Relaxed structures from a DFT study of the reaction OH* + H* → H2O(g) (recombinative desorption) at an adatom and the nearest rest atom (N-H and In-OH) on otherwise H-covered InN(0001)-2×2 with N adatoms

They can include metastable forms and reference structures, such as a clean host or a free molecule. Learned potentials proposed many of the starting structures, and made any amorphous part.

A slab (B3F9H15In48N51O), relaxed in r2SCAN+rVV10 with the first 45 atoms held:
127
Lattice="12.2549 0 0 -6.1275 10.6131 0 0 0 27.5" pbc="T T F"
F 3.507 1.156 6
F 9.5 2.459 6
F -0.753 3.46 6
F -2.62 4.693 6
F 3.373 5.997 6
F 5.375 6.998 6
F 3.507 8.231 6
F -2.754 9.535 6
F -0.753 10.536 6
B 4.085 0 6.457
B -2.042 3.538 6.457
B 4.085 7.075 6.457
H 10.213 0 6.987
H 1.021 1.769 6.987
H 7.149 1.769 6.987
H 4.085 3.538 6.987
H 1.021 5.307 6.987
H 7.149 5.307 6.987
H -2.043 7.075 6.987
H -5.106 8.844 6.987
H 1.021 8.844 6.987
N 4.085 0 7.997
N 10.213 0 7.997
N 1.021 1.769 7.997
N 7.149 1.769 7.997
N -2.042 3.538 7.997
N 4.085 3.538 7.997
N 1.021 5.307 7.997
N 7.149 5.307 7.997
N -2.043 7.075 7.997
N 4.085 7.075 7.997
N -5.106 8.844 7.997
N 1.021 8.844 7.997
In 2.042 0 8.685
In 8.17 0 8.685
In -1.021 1.769 8.685
In 5.106 1.769 8.685
In 2.042 3.538 8.685
In 8.17 3.538 8.685
In -1.021 5.307 8.685
In 5.106 5.307 8.685
In -4.085 7.075 8.685
In 2.042 7.075 8.685
In -1.021 8.844 8.685
In 5.106 8.844 8.685
N 8.181 0.011 10.838
N 5.117 1.777 10.827
N 11.222 1.761 10.85
N 8.172 3.525 10.849
N 2.048 3.552 10.839
N -1.027 5.317 10.835
N 5.097 5.303 10.842
N -4.075 7.081 10.836
N 2.043 7.069 10.847
N -1.031 8.831 10.842
N 5.101 8.85 10.835
N -4.088 10.598 10.85
In 4.102 0.012 11.534
In 1.018 1.768 11.512
In 7.145 5.303 11.514
In 1.017 8.846 11.515
In 7.135 1.769 11.574
In 4.103 3.525 11.56
In -2.033 3.551 11.554
In 0.997 5.318 11.557
In -2.034 7.067 11.585
In 4.093 7.084 11.559
In 7.125 8.833 11.557
In 4.095 10.6 11.58
N 1.028 1.772 13.648
N 7.138 5.301 13.64
N 1.01 8.856 13.64
N 4.12 0.037 13.694
N 7.118 1.768 13.73
N 4.118 3.503 13.711
N -2.014 3.568 13.734
N 0.969 5.333 13.713
N 4.103 7.096 13.733
N 7.097 8.818 13.713
N -2.027 7.059 13.75
N 4.112 10.586 13.751
In 2.049 3.562 14.294
In -4.075 10.592 14.286
In -0.997 1.773 14.375
In 8.163 3.555 14.355
In 5.12 5.292 14.4
In 8.153 7.046 14.367
In 2.029 7.107 14.357
In -1.008 8.867 14.4
In 2.032 10.597 14.365
In 5.108 1.767 14.577
In -1.026 5.316 14.574
In 5.101 8.832 14.574
N 2.014 3.576 16.401
N -4.111 10.576 16.395
N -0.926 1.771 16.541
N 8.162 3.583 16.47
N 5.129 5.251 16.522
N 8.124 7.003 16.48
N 1.998 7.15 16.472
N -0.998 8.905 16.523
N 2.033 10.569 16.478
N 5.131 1.771 16.846
N -1.039 5.327 16.908
N 5.089 8.827 16.908
In 1.145 1.768 17.018
In 10.131 0.131 17.321
In 7.309 1.772 17.274
In 10.131 3.413 17.322
In 1.161 5.341 17.292
In 7.131 5.281 17.309
In 3.98 6.9 17.304
In -2.148 7.257 17.304
In -4.967 8.815 17.292
In 1.003 8.868 17.309
In 3.937 3.597 17.411
In -2.191 10.56 17.412
O 2.719 1.768 18.609
N 9.193 1.773 18.557
N 3.007 5.308 18.569
N -3.121 8.849 18.569
H 7.172 5.266 19.071
H 1.045 8.869 19.071
H 2.558 1.764 19.558
H 9.167 1.774 19.576
H 2.984 5.349 19.587
H -3.144 8.809 19.587
